Calculated properties

We ran RS-DDH on S on the Br site in NaHClBr in Cm (1 in 9) (remark: doubtful) and found that its calculated largest spacing between adjacent energy levels near the Fermi level is 4.195 eV.
We ran GW (G0W0@r2SCAN) on a neutral missing Se atom (site 1 of 3) in ordered GaSe₀.₇₅S₀.₂₅ in P6̄m2 (48-atom cell) and found that its calculated largest spacing between adjacent energy levels near the Fermi level is 1.291 eV and its calculated ε(lowest unoccupied) − ε(highest occupied) is 1.291 eV.